Computed values

At the AM05 level, IrNi3Cu6Al2 (space group P3m1) shows a DOS within ~0.4 eV of E_F of 0.542 states/eV per atom.
At the hybrid DFT (HSE06) level, GePt₃ (space group I4/mcm) (under 9 GPa pressure) (remark: doubtful: the average over energy may be far from the value at the Fermi level itself, and can even change the other way) shows a DOS within ~0.4 eV of E_F of 0.207 states/eV per atom.
At the DFT-PBEsol level, Cr₆Zr₇ (space group R3̄m) shows a DOS within ~0.4 eV of E_F of 1.167 states/eV per atom.
According to DFT-PBEsol, AuGaZr (space group P6̄m2) has a DOS within ~0.4 eV of E_F of 0.412 states/eV per atom, a polycrystalline shear modulus in the Voigt-Reuss-Hill approximation of 65.56 GPa, a VRH-averaged elastic modulus E of 170.3 GPa, a c11 of 254.0 GPa, a c12 of 128.8 GPa and a c13 of 100.3 GPa.
According to DFT (r2SCAN), LiZrPdAl (space group P-43m) has a DOS within ~0.4 eV of E_F of 0.273 states/eV per atom.
At the DFT-PBEsol level, LaMnRuP2 (space group F222) shows a DOS within ~0.4 eV of E_F of 0.602 states/eV per atom.
At the DFT (r2SCAN) level, AuRhSb₂Ta₁₂ (space group Pmm2) shows a DOS within ~0.4 eV of E_F of 0.761 states/eV per atom.
According to BLYP, Au₃InSb₂ (space group Cmcm) (-1% strain applied along the [100] axis) has a DOS within ~0.4 eV of E_F of 0.378 states/eV per atom.
According to DFT (r2SCAN), RuS₃Yb (space group Pnma) (remark: doubtful: the cells may be in different spin or electronic states, so their differences needn't come from the stated change) has a DOS within ~0.4 eV of E_F of 2.307 states/eV per atom.
According to DFT (r2SCAN), CaFeRaS₆Sr (space group F4̄3m) (alternating spin-up and spin-down (111) planes) has a DOS within ~0.4 eV of E_F of 0.594 states/eV per atom and a maximum spin magnetic moment on a single atom of 2.526 μ_B.
At the WC level, Nb4TiC3 (space group P63/mmc) shows a DOS within ~0.4 eV of E_F of 0.675 states/eV per atom.
At the SOGGA level, MoS₇Sn₃Te (space group P3m1) shows a DOS within ~0.4 eV of E_F of 0.398 states/eV per atom.